{"compound": "BaPdF4", "space_group": "P42/mmc", "method": "r2SCAN+rVV10", "ΔHf [eV atom⁻¹]": -2.78}